Simulation summary

DFT-r2SCAN run on LaNiSb in P63/mmc finished: average screening contribution to the Ni 2p3/2 shift = 0.00 eV